DFT-r2SCAN predicts that the Mn_{i} defect in sapphire (Al2O3) has a d_NN(Mn–O) at q = +4 of 1.86 Å, a d_NN(Mn–O) at q = +3 of 1.91 Å, a d_NN(Mn–O) at q = +2 of 1.96 Å and a d_NN(Mn–O) at q = +1 of 2.03 Å.
rev-vdW-DF2//r²SCAN+rVV10 predicts that the reaction Hf(CH3)2* + 2 F* → Hf vacancy + HfF2(CH3)2(g) at a top Hf atom (originally bonded to 6 F) on amorphous HfF4 (1.39 nm² cell) (remark: not checked against measurements; one site of one small amorphous model) has an E_des of the etch product of 2.17 eV.
DFT-PBEsol predicts that Mo/Mo(110), single adatom at a close-packed step with alternating Mo and Bi edge atoms (remark: the same calculation in r2SCAN+rVV10 missed its lab check on barriers; the adatom is metastable, as it's lower once it enters or rearranges the surface; the added element's arrangement is assumed) has an energy barrier for adatom hops across the upper terrace of 0.562 eV, a ledge diffusion barrier, hopping at the foot of the step of 0.797 eV, an energy barrier for an adatom at the upper step edge to hop down to the lower terrace of 2.406 eV, an excess energy of the hop-down transition state over the terrace-hop transition state of 2.756 eV, a step-descent barrier by exchange, from the upper step edge of 0.422 eV and an Ehrlich–Schwoebel barrier for exchange (step-descent saddle energy minus terrace saddle energy) of 0.771 eV.
RPBE gives a regular Si–O bond near the a-SiO2/a-InGaZnO4 interface (model 2) (2.1 Å into the amorphous SiO2 from interface 1, total charge 0, reaction: Si-O + a free H atom → Si• + H-O) (remark: one path at one site in one model; an end point may not be fully relaxed; not checked against measurements) an energy of the initial state relative to the neutral site alone and a free H atom of 0.30 eV.